Relaxed structures from a DFT study of interstitial H near the interface of HfO2/SiO2 on Si0.75Ge0.25(001) strained to Si

They can include metastable forms and reference structures, such as a clean host or a free molecule. Learned potentials proposed many of the starting structures, and made any amorphous part.

A periodic cell (Ge22H5Hf33O130Si100, charge +1), relaxed in r2SCAN:
290
Lattice="10.8885 0 0 0 10.8885 0 1.0626 -0.3853 38.1647" pbc="T T T"
O 2.822 2.788 0.095
O 8.288 8.16 0.139
Si 4.033 3.88 0.217
Si 9.46 9.287 0.192
Si 1.576 1.766 0.324
Si 1.98 7.071 0.287
Si 4.045 9.409 0.264
Si 7.188 6.996 0.392
Si 7.489 1.821 0.478
Si 9.126 3.593 0.475
Ge 2.807 0.075 1.532
Si 0.224 8.153 1.49
Si 8.501 0.072 1.626
Si 5.661 2.792 1.599
Si 3.056 5.526 1.632
Ge 5.564 8.198 1.611
Ge 8.283 5.407 1.726
Ge 10.933 2.773 1.756
Si 4.272 1.396 2.923
Si 9.785 6.811 2.949
Ge 6.994 9.637 2.945
Ge 1.534 4.234 2.979
Si 1.496 9.542 2.956
Si 6.893 4.112 3.124
Si 4.314 6.831 3.099
Si 9.744 1.316 3.166
Ge 2.906 2.758 4.336
Ge 8.373 8.184 4.323
Si 5.589 0.06 4.353
Si 8.321 2.736 4.414
Si 0.177 5.528 4.417
Si 2.886 8.221 4.355
Si 0.235 -0.025 4.456
Si 5.626 5.496 4.5
Si 6.946 1.388 5.732
Si 1.538 6.874 5.737
Si 4.259 9.573 5.748
Si 1.562 1.394 5.783
Si 4.228 4.127 5.764
Si 9.708 4.121 5.761
Si 7.014 6.861 5.802
Si 9.709 9.541 5.753
Ge 8.325 0.026 7.114
Si 2.939 0.068 7.142
Ge 5.579 2.736 7.119
Si 11.072 2.759 7.139
Ge 2.873 5.5 7.142
Si 8.382 5.504 7.144
Si 5.624 8.219 7.145
Ge 11.033 8.165 7.145
Si 9.704 1.397 8.497
Si 1.511 4.129 8.535
Ge 6.962 4.152 8.499
Si 4.281 6.841 8.52
Ge 1.532 9.593 8.505
Si 6.975 9.562 8.539
Si 4.257 1.398 8.566
Si 9.693 6.819 8.581
Si 11.009 0.031 9.875
Si 5.656 0.056 9.91
Ge 8.332 2.748 9.904
Si 2.913 2.816 9.889
Si 5.591 5.481 9.913
Si 11.058 5.469 9.938
Ge 2.907 8.188 9.919
Si 8.324 8.208 9.916
Si 1.511 1.419 11.116
Si 6.96 6.829 11.246
Si 4.305 9.592 11.238
Si 6.951 1.42 11.343
Si 4.267 4.145 11.345
Si 9.668 4.132 11.277
Si 1.515 6.832 11.316
Si 9.67 9.567 11.309
Ge 2.904 0.12 12.49
Ge 11.02 2.674 12.543
Si 8.354 0.088 12.699
Si 2.919 5.549 12.695
Ge 8.282 5.478 12.684
Ge 5.57 8.13 12.666
Si 11.059 8.222 12.67
Si 5.621 2.777 12.76
Ge 1.523 4.081 13.894
Si 1.604 9.62 13.881
Si 4.215 1.376 14.039
Si 9.728 6.838 14.041
Ge 6.759 9.759 14.018
Si 9.743 1.345 14.089
Si 6.952 4.125 14.185
Si 4.173 6.91 14.195
Si 10.89 5.219 15.243
Si 0.511 0.177 15.332
Si 2.594 2.517 15.252
Si 8.675 2.981 15.35
H 7.898 9.155 15.271
Si 3.202 8.773 15.358
Si 4.943 10.473 15.394
Si 5.804 5.795 15.455
Si 8.36 7.705 15.729
O 1.527 1.385 15.766
O 9.766 4.136 15.808
O 6.961 6.919 15.795
H 0.752 5.856 16.344
O 3.084 3.291 16.584
O 8.18 2.177 16.679
O 11.159 10.223 16.724
H 5.378 -0.006 16.757
O 2.445 8.644 16.828
O 5.162 5.445 16.903
O 8.928 7.927 17.217
Si 1.262 9.36 17.713
O 6.525 3.568 18.045
Si 2.639 3.351 18.146
Si 7.883 2.693 18.195
O 10.112 5.847 18.235
O 1.111 3.928 18.254
Si 5.359 4.659 18.303
O 11.239 8.232 18.426
Si 9.848 7.419 18.473
O 9.273 3.41 18.669
O 2.743 1.871 18.755
O 3.872 4.203 18.791
O 1.965 10.27 18.839
Si 10.556 4.414 18.875
O 7.441 1.482 19.14
O 5.983 5.577 19.474
Si 2.099 0.748 19.715
O 9.035 7.677 19.86
O 0.605 1.289 20.074
O 6.708 10.036 20.157
Si 7.562 0.518 20.431
O 10.778 4.652 20.438
O 9.168 0.256 20.576
O 2.964 0.536 21.05
Si 6.418 5.175 20.993
Si 10.419 1.02 21.233
O 7.862 4.507 21.234
Si 9.217 7.964 21.454
Hf 6.021 8.781 21.506
O 5.306 4.142 21.602
O 6.423 6.644 21.695
O 7.115 1.174 21.826
O 3.266 5.728 21.832
O 10.386 8.939 21.768
Hf 9.728 4.431 22.041
O 4.169 8.197 22.026
O 10.041 2.39 22.087
O 2.881 3.108 22.328
O 9.349 6.553 22.293
O 1.569 7.676 22.314
O 7.88 8.555 22.263
Si 3.908 4.339 22.362
O 11.072 0.259 22.506
Si 3.033 7.161 22.535
O 5.405 10.258 22.754
Hf 3.174 1.01 22.971
O 11.311 4.79 23.329
Hf 0.72 9.211 23.305
Hf 7.596 6.62 23.539
O 2.61 9.927 23.459
Hf 6.601 0.823 23.72
O 4.928 1.935 23.758
O 1.612 1.79 23.907
O 3.856 4.573 24.019
O 6.485 4.984 23.989
Hf 10.455 1.51 24.141
O 8.876 4.835 24.136
O 8.427 1.956 24.185
O 3.366 7.186 24.21
O 5.893 7.597 24.216
Hf 4.452 9.175 24.312
Hf 1.864 3.803 24.354
O 11.485 7.801 24.831
Hf 10.447 6.009 24.917
O 10.654 10.569 24.904
O 8.754 7.435 24.975
O 6.235 10.124 25.068
O 3.73 0.314 25.225
Hf 7.514 3.579 25.192
Hf 5.05 5.896 25.156
O 11.016 3.047 25.431
O 1.397 5.454 25.646
O 6.596 1.645 25.724
Hf 4.556 2.175 25.899
O 2.732 2.985 26.075
O 5.599 3.987 26.098
Hf 2.171 7.292 26.187
O 3.728 8.75 26.206
O 6.716 6.243 26.486
O 3.774 6 26.679
O 8.612 9.747 26.698
O 9.807 5.968 26.788
Hf 6.829 -0.272 26.939
O 1.463 0.751 27.015
Hf 8.309 7.565 26.968
O 1.29 9.094 27.039
Hf 10.53 10.394 26.964
O 8.007 3.733 27.08
Hf 3.026 10.451 27.079
O 9.931 1.427 27.198
Hf 0.947 2.689 27.334
O 4.7 0.863 27.523
O 6.505 8.785 27.727
Hf 6.52 4.892 28.063
O 1.958 6.879 28.243
O 9.982 7.922 28.194
O 7.275 1.106 28.367
O 10.399 3.886 28.374
Hf 8.886 2.467 28.549
O 2.25 3.764 28.491
O 4.913 3.642 28.616
Hf 3.389 5.443 28.665
O 8.032 6.15 28.718
Hf 9.964 5.826 28.925
O 5.234 6.36 29.017
O 2.775 9.699 29.036
O 10.627 10.31 29.043
Hf 0.843 8.487 29.148
Hf 5.604 1.857 29.373
O 0.928 1.84 29.512
O 7.304 3.444 29.57
Hf 5.769 8.302 29.558
O 5.415 10.457 29.825
O 3.735 1.484 30.064
O 11.078 6.911 30.285
O 9.283 1.859 30.445
Hf 2.358 2.941 30.37
O 2.91 5.087 30.549
O 7.387 8.181 30.532
Hf 3.613 10.339 30.687
Hf 10.902 0.465 30.755
O 9.536 4.648 30.897
O 4.402 8.444 31.055
O 0.92 9.339 31.055
O 5.851 2.484 31.403
Hf 7.929 3.221 31.56
O 1.948 0.837 31.765
O 1.051 3.667 31.816
Si 10.573 4.484 32.116
Si 7.709 8.38 32.102
O 3.495 3.354 32.239
O 7.068 4.907 32.228
Hf 11.16 7.845 32.303
O 9.879 0.069 32.444
O 2.388 7.19 32.425
O 9.168 7.817 32.373
O 7.458 9.928 32.475
Hf 2.509 5.162 32.621
Si 4.83 2.579 32.675
O 7.801 1.683 32.796
O 11.229 5.79 32.79
O 6.492 7.568 32.913
O 3.212 9.817 32.865
Si 8.403 0.222 33.083
O 4.262 1.096 33.055
O 4.714 5.919 33.1
Hf 4.05 7.929 33.121
Si 2.748 0.455 33.153
O 9.742 3.568 33.211
Si 6.364 5.915 33.241
O 5.436 3.307 34.006
O 11.196 8.706 34.092
O 1.918 0.764 34.468
O 2.425 5.168 34.586
O 8.252 0.042 34.709
O 7.175 5.817 34.657
Si 9.963 3.418 34.87
O 3.408 7.583 34.981
O 11.491 2.871 35.21
O 8.773 2.491 35.419
O 9.627 4.897 35.417
O 9.249 7.455 35.4
O 3.474 2.531 35.488
Si 5.101 2.785 35.528
Si 10.749 8.123 35.517
Si 1.941 1.952 35.578
Si 8.479 6.044 35.605
Si 2.425 6.425 35.598
Si 7.789 1.223 35.706
O 6.177 1.552 35.672
O 11.81 6.962 35.895
O 5.431 3.785 36.78
O 10.8 9.205 36.765
O 1.837 1.269 37.047
O 2.832 5.851 37.073
O 7.862 5.974 37.111
O 8.106 0.762 37.216
H 5.76 9.599 37.224
H 10.699 3.653 37.331
O 3.988 7.929 37.967

A periodic cell (Ge22H5Hf33O130Si100, net moment 1 μB), relaxed in r2SCAN:
290
Lattice="10.8885 0 0 0 10.8885 0 1.0626 -0.3853 38.1647" pbc="T T T"
O 2.787 2.812 0.075
O 8.249 8.185 0.11
Si 4.003 3.898 0.215
Si 9.428 9.306 0.184
Si 4 9.429 0.248
Si 1.548 1.784 0.324
Si 1.944 7.09 0.289
Si 7.156 7.017 0.383
Si 7.457 1.84 0.479
Si 9.089 3.614 0.466
Ge 2.774 0.094 1.526
Si 0.185 8.172 1.485
Si 8.468 0.092 1.619
Si 5.625 2.811 1.593
Si 3.024 5.547 1.627
Ge 5.523 8.219 1.588
Ge 10.898 2.796 1.743
Ge 8.249 5.431 1.717
Si 4.232 1.42 2.916
Si 9.742 6.838 2.944
Si 1.455 9.567 2.948
Ge 6.946 9.662 2.924
Ge 1.492 4.261 2.968
Si 6.854 4.139 3.114
Si 4.277 6.859 3.089
Si 9.706 1.342 3.157
Si 5.547 0.084 4.341
Ge 2.861 2.784 4.323
Si 2.845 8.247 4.344
Ge 8.32 8.214 4.304
Si 0.193 0.002 4.447
Si 8.28 2.761 4.404
Si 0.136 5.554 4.407
Si 5.586 5.523 4.489
Si 6.901 1.414 5.719
Si 4.182 4.155 5.746
Si 1.492 6.903 5.724
Si 4.213 9.602 5.737
Si 9.651 9.573 5.73
Si 1.517 1.425 5.773
Si 9.664 4.151 5.751
Si 6.968 6.895 5.79
Si 2.89 0.098 7.128
Ge 8.278 0.059 7.105
Ge 5.53 2.763 7.1
Si 11.025 2.79 7.13
Ge 2.828 5.527 7.125
Si 8.335 5.538 7.127
Ge 10.968 8.194 7.116
Si 5.577 8.252 7.135
Si 9.648 1.442 8.489
Si 1.464 4.164 8.525
Ge 6.908 4.19 8.47
Si 4.224 6.875 8.502
Ge 1.45 9.633 8.464
Si 6.924 9.599 8.53
Si 4.208 1.43 8.552
Si 9.642 6.852 8.57
Si 5.604 0.097 9.901
Si 10.949 0.068 9.859
Si 2.866 2.849 9.877
Ge 8.272 2.802 9.889
Si 5.54 5.512 9.887
Si 11.012 5.504 9.929
Ge 2.815 8.224 9.863
Si 8.273 8.24 9.905
Si 1.455 1.457 11.099
Si 6.898 6.856 11.223
Si 4.211 9.611 11.164
Si 6.912 1.467 11.33
Si 4.223 4.181 11.331
Si 9.617 4.178 11.271
Si 1.463 6.872 11.307
Si 9.615 9.61 11.296
Ge 2.858 0.151 12.453
Ge 10.963 2.705 12.536
Ge 5.456 8.169 12.564
Si 8.262 0.1 12.676
Si 2.872 5.581 12.684
Ge 8.256 5.552 12.683
Si 10.997 8.256 12.663
Si 5.584 2.829 12.755
Ge 1.462 4.129 13.889
Si 1.558 9.659 13.854
Ge 6.717 9.677 13.916
Si 4.177 1.397 14.002
Si 9.678 1.354 14.061
Si 9.636 6.948 14.079
Si 6.929 4.196 14.179
Si 4.14 6.943 14.165
Si 2.559 2.54 15.212
Si 10.819 5.292 15.22
Si 0.467 0.213 15.315
Si 8.648 3.017 15.325
Si 3.179 8.819 15.306
Si 4.953 10.478 15.293
Si 5.834 5.918 15.441
O 6.898 7.126 15.747
O 1.474 1.434 15.752
O 9.727 4.178 15.798
Si 8.341 7.89 15.831
H 8.222 9.366 15.823
H 0.696 5.894 16.333
O 3.136 3.258 16.551
H 5.375 -0.031 16.673
O 8.203 2.195 16.67
O 11.142 10.259 16.721
O 2.427 8.677 16.79
O 5.257 5.485 16.908
O 8.884 7.603 17.334
Si 1.246 9.372 17.682
Si 2.742 3.292 18.119
O 6.625 3.6 18.101
Si 7.957 2.683 18.195
O 1.213 3.832 18.287
Si 5.437 4.676 18.287
O 10.326 5.779 18.378
O 11.227 8.248 18.408
Si 9.912 7.32 18.524
O 2.858 1.815 18.746
O 9.368 3.349 18.688
O 3.964 4.163 18.758
O 1.95 10.254 18.841
Si 10.679 4.31 18.927
O 7.509 1.464 19.141
O 6.004 5.593 19.498
Si 2.155 0.727 19.698
O 9.116 7.587 19.932
O 0.684 1.322 20.093
O 6.795 10.006 20.167
Si 7.638 0.499 20.425
O 10.88 4.485 20.509
O 9.247 0.242 20.582
O 3.015 0.498 21.042
Si 6.451 5.152 20.996
Si 10.497 1.007 21.238
O 7.903 4.495 21.243
Si 9.267 7.915 21.505
Hf 6.079 8.744 21.489
O 5.345 4.113 21.612
O 6.454 6.607 21.73
O 7.181 1.144 21.827
O 3.303 5.702 21.843
O 10.397 8.93 21.837
O 10.072 2.342 22.131
Hf 9.762 4.387 22.058
O 4.225 8.168 22.061
O 2.909 3.081 22.324
O 1.615 7.662 22.314
O 7.911 8.499 22.291
Si 3.942 4.307 22.364
O 9.413 6.514 22.364
O 11.175 0.244 22.501
Si 3.074 7.135 22.544
O 5.479 10.208 22.749
Hf 3.194 0.988 22.954
Hf 0.772 9.193 23.321
O 11.338 4.761 23.353
O 2.668 9.903 23.464
Hf 7.62 6.575 23.561
Hf 6.641 0.794 23.709
O 4.956 1.891 23.743
O 1.655 1.774 23.93
O 3.888 4.532 24.026
O 6.51 4.939 24.01
Hf 10.494 1.486 24.143
O 8.462 1.92 24.21
O 8.901 4.795 24.172
O 3.395 7.149 24.221
O 5.924 7.553 24.254
Hf 4.5 9.139 24.305
Hf 1.895 3.783 24.369
O 11.52 7.777 24.838
Hf 10.472 5.99 24.919
O 10.686 10.541 24.904
O 8.776 7.41 24.993
O 6.264 10.099 25.071
O 3.757 0.293 25.239
Hf 7.542 3.543 25.21
Hf 5.074 5.859 25.171
O 11.043 3.015 25.443
O 6.616 1.617 25.726
O 1.419 5.431 25.661
Hf 4.576 2.144 25.887
O 2.76 2.967 26.094
O 5.623 3.955 26.124
Hf 2.2 7.27 26.194
O 3.752 8.728 26.203
O 6.738 6.218 26.503
O 3.798 5.974 26.692
O 8.635 9.726 26.704
O 9.833 5.949 26.797
Hf 6.856 10.602 26.937
O 1.484 0.727 27.021
Hf 8.33 7.542 26.976
O 1.315 9.073 27.044
Hf 10.554 10.371 26.967
O 8.03 3.711 27.098
Hf 3.052 10.43 27.076
O 9.949 1.402 27.208
Hf 0.97 2.666 27.341
O 4.717 0.856 27.531
O 6.517 8.775 27.731
Hf 6.54 4.873 28.078
O 10.005 7.907 28.198
O 1.984 6.864 28.252
O 7.291 1.087 28.375
O 10.419 3.863 28.381
O 2.263 3.75 28.501
Hf 8.907 2.445 28.557
O 4.926 3.642 28.647
Hf 3.414 5.422 28.677
O 8.055 6.129 28.729
Hf 9.987 5.805 28.927
O 5.254 6.351 29.029
O 2.798 9.682 29.04
O 10.646 10.292 29.046
Hf 0.866 8.468 29.152
Hf 5.616 1.841 29.377
O 0.941 1.82 29.515
O 7.32 3.42 29.577
Hf 5.775 8.295 29.559
O 5.427 10.453 29.839
O 3.744 1.473 30.068
O 11.097 6.894 30.287
Hf 2.365 2.928 30.377
O 9.3 1.843 30.455
O 7.396 8.176 30.526
O 2.915 5.076 30.558
Hf 3.622 10.331 30.693
Hf 10.913 0.447 30.759
O 9.546 4.636 30.893
O 4.409 8.436 31.058
O 0.935 9.324 31.059
O 5.856 2.473 31.408
Hf 7.938 3.208 31.565
O 1.957 0.825 31.767
O 1.054 3.652 31.821
Si 10.577 4.473 32.115
Si 7.715 8.365 32.098
O 3.497 3.341 32.243
O 7.067 4.896 32.218
Hf 11.167 7.832 32.305
O 9.885 0.052 32.448
O 2.391 7.18 32.426
O 9.173 7.795 32.363
O 7.467 9.91 32.48
Hf 2.513 5.151 32.627
Si 4.834 2.569 32.678
O 7.806 1.665 32.79
O 11.233 5.778 32.791
O 6.494 7.553 32.902
O 3.217 9.807 32.87
Si 8.409 0.207 33.087
O 4.268 1.085 33.056
O 4.714 5.908 33.096
Hf 4.052 7.919 33.123
Si 2.753 0.445 33.158
O 9.734 3.562 33.205
Si 6.364 5.901 33.233
O 5.435 3.305 34.004
O 11.188 8.71 34.083
O 1.913 0.757 34.464
O 2.424 5.166 34.59
O 7.171 5.805 34.646
O 8.247 0.038 34.712
Si 9.953 3.415 34.868
O 3.406 7.577 34.978
O 11.482 2.867 35.194
O 8.758 2.491 35.405
O 9.62 4.898 35.405
O 9.24 7.454 35.38
O 3.464 2.529 35.471
Si 5.09 2.787 35.528
Si 10.736 8.129 35.511
Si 1.931 1.95 35.573
Si 8.471 6.045 35.6
Si 2.416 6.425 35.6
Si 7.776 1.223 35.705
O 6.163 1.55 35.662
O 11.799 6.966 35.875
O 5.415 3.791 36.772
O 10.783 9.212 36.752
O 1.819 1.273 37.038
O 2.809 5.856 37.075
O 7.846 5.982 37.097
O 8.088 0.77 37.213
H 5.705 9.618 37.201
H 10.655 3.662 37.314
O 3.937 7.953 37.949

A periodic cell (Ge22H5Hf33O130Si100, charge -1), relaxed in r2SCAN:
290
Lattice="10.8885 0 0 0 10.8885 0 1.0626 -0.3853 38.1647" pbc="T T T"
O 2.809 2.776 0.068
O 8.275 8.146 0.111
Si 4.019 3.868 0.229
Si 9.445 9.277 0.202
Si 1.565 1.756 0.332
Si 1.966 7.064 0.3
Si 4.029 9.397 0.273
Si 7.174 6.989 0.4
Si 7.47 1.807 0.492
Si 9.105 3.576 0.483
Ge 2.791 0.062 1.54
Si 0.208 8.142 1.498
Si 8.48 0.056 1.636
Si 5.642 2.778 1.608
Si 3.038 5.514 1.64
Ge 5.549 8.188 1.618
Ge 8.268 5.397 1.728
Ge 10.92 2.762 1.759
Si 4.254 1.383 2.935
Ge 1.517 4.221 2.991
Si 9.768 6.798 2.958
Si 1.479 9.53 2.967
Ge 6.976 9.622 2.96
Si 6.878 4.101 3.131
Si 4.299 6.819 3.107
Si 9.729 1.303 3.172
Ge 2.889 2.744 4.349
Ge 8.356 8.167 4.335
Si 5.57 0.049 4.366
Si 8.304 2.722 4.423
Si 0.16 5.516 4.428
Si 2.87 8.209 4.365
Si 0.215 -0.038 4.466
Si 5.611 5.483 4.509
Si 6.928 1.377 5.745
Si 1.519 6.864 5.748
Si 1.544 1.379 5.796
Si 4.212 4.115 5.773
Si 9.691 4.107 5.774
Si 6.999 6.844 5.817
Si 9.687 9.528 5.762
Si 4.239 9.561 5.763
Ge 8.303 0.009 7.127
Ge 5.561 2.727 7.134
Ge 2.857 5.487 7.149
Si 2.917 0.055 7.159
Si 11.052 2.742 7.152
Si 8.365 5.486 7.163
Si 5.611 8.208 7.156
Ge 11.011 8.156 7.155
Si 9.683 1.379 8.51
Si 1.496 4.115 8.544
Ge 6.947 4.135 8.523
Si 4.264 6.831 8.525
Ge 1.501 9.584 8.518
Si 4.241 1.386 8.581
Si 9.674 6.81 8.598
Si 6.953 9.55 8.561
Si 5.631 0.047 9.933
Si 10.974 0.012 9.899
Ge 8.306 2.713 9.924
Si 2.896 2.803 9.903
Si 5.578 5.48 9.924
Si 11.051 5.457 9.947
Ge 2.891 8.185 9.912
Si 8.306 8.195 9.939
Si 1.486 1.407 11.126
Si 4.277 9.57 11.246
Si 9.649 4.115 11.266
Si 1.52 6.826 11.318
Si 6.919 6.836 11.273
Si 9.637 9.56 11.35
Si 6.954 1.373 11.386
Si 4.261 4.133 11.352
Ge 2.874 0.1 12.502
Ge 10.989 2.663 12.55
Ge 8.292 5.48 12.662
Si 2.937 5.555 12.706
Ge 5.573 8.205 12.686
Si 11.035 8.178 12.669
Si 8.253 -0.016 12.785
Si 5.619 2.766 12.764
Ge 1.502 4.099 13.869
Si 1.559 9.598 13.893
Si 4.22 1.347 14.035
Si 9.653 6.869 14.046
Si 9.703 1.309 14.069
Si 6.951 4.15 14.165
Si 4.207 6.923 14.196
Ge 6.919 9.489 14.264
Si 2.59 2.521 15.193
Si 10.846 5.249 15.194
Si 0.476 0.185 15.337
Si 8.673 2.988 15.307
Si 3.203 8.783 15.34
Si 4.989 10.431 15.337
Si 5.926 5.896 15.454
H 9.352 9.285 15.494
Si 8.396 8.081 15.626
O 1.506 1.415 15.709
O 9.78 4.116 15.794
O 7.107 6.932 15.803
H 0.732 5.855 16.302
O 3.086 3.289 16.544
H 5.254 -0.028 16.743
O 8.166 2.212 16.663
O 2.443 8.653 16.831
O 11.225 10.346 16.811
O 5.228 5.471 16.883
O 8.792 7.931 17.274
Si 1.271 9.371 17.715
Si 2.654 3.356 18.094
O 6.536 3.574 18.122
Si 7.905 2.713 18.171
O 10.127 5.878 18.245
O 1.131 3.938 18.255
Si 5.372 4.684 18.268
Si 9.792 7.458 18.412
O 11.203 8.267 18.415
O 2.755 1.878 18.731
O 9.291 3.425 18.675
O 3.883 4.213 18.753
Si 10.572 4.444 18.834
O 1.998 10.229 18.897
O 7.505 1.486 19.131
O 5.954 5.599 19.484
Si 2.122 0.749 19.679
O 9.052 7.668 19.885
O 0.63 1.298 20.064
O 6.738 10.049 20.162
Si 7.593 0.535 20.416
O 10.787 4.65 20.422
O 9.189 0.25 20.62
O 2.988 0.578 21.037
Si 6.405 5.171 20.976
Si 10.456 1.026 21.222
O 7.856 4.524 21.257
Si 9.225 7.954 21.455
Hf 6.042 8.768 21.461
O 5.305 4.133 21.61
O 6.4 6.629 21.714
O 7.122 1.194 21.812
O 3.272 5.74 21.839
O 10.354 8.955 21.841
Hf 9.742 4.438 21.999
O 10.063 2.389 22.094
O 4.189 8.208 22.08
O 2.86 3.129 22.337
O 9.37 6.551 22.323
O 1.58 7.695 22.314
O 7.867 8.525 22.264
Si 3.907 4.344 22.359
O 11.137 0.278 22.496
Si 3.038 7.168 22.543
O 5.453 10.234 22.738
Hf 3.158 1.022 22.942
O 11.307 4.791 23.331
Hf 0.734 9.226 23.311
Hf 7.59 6.597 23.523
O 2.633 9.942 23.459
Hf 6.606 0.825 23.688
O 4.92 1.921 23.739
O 1.621 1.804 23.928
O 3.86 4.57 24.023
O 6.48 4.966 24.006
Hf 10.463 1.525 24.119
O 8.432 1.952 24.187
O 8.872 4.831 24.152
O 3.359 7.178 24.221
O 5.896 7.575 24.248
Hf 4.474 9.164 24.286
Hf 1.865 3.814 24.351
O 11.485 7.812 24.834
Hf 10.441 6.019 24.898
O 10.656 10.584 24.898
O 8.74 7.431 24.973
O 6.238 10.125 25.06
O 3.733 0.319 25.243
Hf 7.521 3.575 25.192
Hf 5.05 5.89 25.165
O 11.013 3.048 25.434
O 1.388 5.462 25.644
O 6.592 1.645 25.712
Hf 4.552 2.171 25.879
O 2.734 2.996 26.081
O 5.601 3.983 26.122
Hf 2.171 7.298 26.181
O 3.728 8.752 26.195
O 6.711 6.246 26.506
O 3.769 5.998 26.685
O 8.617 9.748 26.693
O 9.805 5.976 26.781
Hf 6.837 -0.262 26.919
O 1.467 0.753 27.02
Hf 8.308 7.561 26.957
O 1.293 9.099 27.04
Hf 10.536 10.4 26.954
O 8.007 3.733 27.087
Hf 3.036 10.453 27.069
O 9.933 1.429 27.205
Hf 0.949 2.692 27.325
O 4.701 0.881 27.528
O 6.497 8.804 27.725
Hf 6.518 4.891 28.069
O 1.956 6.885 28.244
O 9.982 7.924 28.193
O 7.273 1.111 28.362
O 10.4 3.888 28.372
Hf 8.887 2.471 28.548
O 2.242 3.772 28.492
O 4.905 3.661 28.646
Hf 3.389 5.448 28.667
O 8.035 6.145 28.723
Hf 9.967 5.83 28.916
O 5.231 6.374 29.021
O 2.781 9.699 29.037
O 10.627 10.313 29.039
Hf 0.842 8.489 29.145
Hf 5.6 1.859 29.37
O 0.925 1.843 29.515
O 7.302 3.44 29.574
Hf 5.761 8.315 29.552
O 5.413 10.472 29.836
O 3.727 1.489 30.063
O 11.076 6.913 30.282
O 9.282 1.858 30.445
Hf 2.355 2.948 30.367
O 7.379 8.186 30.525
O 2.9 5.095 30.551
Hf 3.607 10.347 30.69
Hf 10.899 0.466 30.751
O 9.534 4.646 30.896
O 4.4 8.453 31.056
O 0.916 9.339 31.054
O 5.845 2.484 31.405
Hf 7.926 3.221 31.561
O 1.944 0.834 31.764
O 1.046 3.665 31.818
Si 10.568 4.482 32.117
Si 7.703 8.379 32.095
O 3.491 3.357 32.236
O 7.061 4.909 32.222
Hf 11.156 7.846 32.305
O 9.874 0.067 32.441
O 2.381 7.192 32.423
O 9.163 7.813 32.359
O 7.456 9.926 32.471
Hf 2.503 5.162 32.624
Si 4.824 2.581 32.677
O 7.797 1.678 32.786
O 11.224 5.79 32.787
O 6.489 7.567 32.907
O 3.204 9.816 32.868
O 4.255 1.095 33.046
Si 8.4 0.22 33.083
O 4.71 5.921 33.094
Hf 4.042 7.93 33.124
Si 2.74 0.455 33.155
O 9.735 3.567 33.209
Si 6.359 5.914 33.239
O 5.428 3.306 34.007
O 11.178 8.71 34.088
O 1.906 0.762 34.464
O 2.425 5.17 34.583
O 8.244 0.041 34.705
O 7.167 5.814 34.651
Si 9.954 3.415 34.875
O 3.4 7.581 34.977
O 11.484 2.869 35.198
O 8.76 2.486 35.405
O 9.616 4.896 35.41
O 9.238 7.451 35.384
O 3.464 2.527 35.471
Si 5.091 2.783 35.534
Si 10.734 8.124 35.519
Si 1.932 1.948 35.583
Si 8.468 6.043 35.612
Si 2.417 6.423 35.605
Si 7.779 1.218 35.712
O 6.166 1.545 35.658
O 11.797 6.958 35.869
O 5.422 3.779 36.781
O 10.79 9.198 36.764
O 1.829 1.261 37.042
O 2.814 5.849 37.073
O 7.846 5.971 37.106
O 8.096 0.757 37.214
H 5.737 9.586 37.226
H 10.659 3.614 37.323
O 3.977 7.914 37.958
